Simulation summary

With HSE06, we obtain for AlS in No. 194 a theoretical band gap of 2.26 eV.
With r2SCAN, we obtain for a (102)-oriented surface of TmZnAsO in No. 129 (remark: 4f levels left out) an ionization potential of 3.86 eV.
Calculations on Ag2CdSiSeS3 in No. 31 (element: S) with the Bethe-Salpeter equation for an X-ray absorption spectrum (on r2SCAN's bands) (remark: at one of S's 2 sites) yield a cross-section at the first peak of the S K edge by the Bethe-Salpeter equation of 0.28 Mb.
With r2SCAN, we obtain for Zr4AuIn3 in No. 123 a formation energy of -0.45 eV per atom.
Calculations on the (211) surface of Rb2HgAsI6 in Fm-3m with r2SCAN+rVV10 (remark: perhaps lowered by a distortion) yield a surface energy of 0.16 J/m².
Calculations on NaLiCrO4 in Cmcm with r2SCAN+U yield a shear modulus of 22 GPa and a Young's modulus of 58 GPa.
With r2SCAN, we obtain for Ti4ZnIn3 in No. 123 a formation energy of -0.27 eV per atom.
With strained cells' stresses (r2SCAN+rVV10), we obtain for Si2BP in No. 122 a longitudinal modulus, as AMSET was given it of 268 GPa.
Calculations on the (110) surface of HfMoN2 in Pnma with r2SCAN yield a work function of 3.64 eV.
Calculations on Cu2MgSnTe4 in No. 82 (temperature: 300) with r2SCAN+rVV10 yield a lattice thermal conductivity in its best direction at 300 K by the Boltzmann equation in r2SCAN of 6.38 W/(m K), a mean lattice thermal conductivity with one isotope of each element at 300 K by the Boltzmann equation in r2SCAN of 6.47 W/(m K), a share of the heat-carrying phonons' scattering that is by four-phonon collisions at 300 K by the Boltzmann equation in r2SCAN of 18.8 %, a free path beyond which half of the heat is carried at 300 K by the Boltzmann equation in r2SCAN of 141.6 nm, a lattice thermal conductivity along a at 300 K by the Boltzmann equation in r2SCAN of 6.38 W/(m K) and a lattice thermal conductivity along b at 300 K by the Boltzmann equation in r2SCAN of 6.38 W/(m K).
With r2SCAN, we obtain for the (11-22) surface of EuGe2-type CaSi2 in P-3m1 a surface energy of 0.76 J/m².
With r2SCAN, we obtain for In2GaS4 in Fd-3m a formation energy of -0.67 eV per atom.